| Crystal | Symmetry | System | Theory | Remark | Result |
|---|---|---|---|---|---|
| AgAuPdLa | R3m, No. 160 | V_Pd (q = 0), 32-atom simulation cell, with respect to the elemental phases | PET-MAD-S 1.6 (machine-learned potential) | - | formation energy E_f 0.96 eV |
| Pb4SnSTe4 | Cm | - | HSE06 | doubtful: it includes the strain energy of another functional's geometry | formation energy per atom -0.42 eV/atom |
| Fe2CaBa3O9 | P-3m1, No. 164 | In_Fe, substitution level 1/4 | BLYP | doubtful: it includes the strain energy of another functional's geometry | energy of substitution 1.98 eV |
| VSc2C2(110) surface | C2/c, No. 15 | 9.1-Å-thick slab | r2SCAN | - | DOS near EF (about ±0.2 eV) 0.688 states/eV per atom |
| AgPd2Y4(10-11) surface | R-3m, No. 166 | 12.6-Å-thick slab | HISS | doubtful: it includes the strain energy of another functional's geometry | specific surface energy 1.08 J/m² |
| CoIr3La2Si4 | P-4m2, No. 115 | Zr_La, substitution level 1/6 | r2SCAN | - | energy of substitution 0.64 eV |
| Ca5SrSeTe5 | Cm, No. 8 | - | PBEsol | - | average volume per atom 31.0 Å3/atom |
| PdRu5Zr6(001) surface | Immm, No. 71 | 13.8-Å-thick slab | r²SCAN+rVV10 | - | WF 4.19 eV |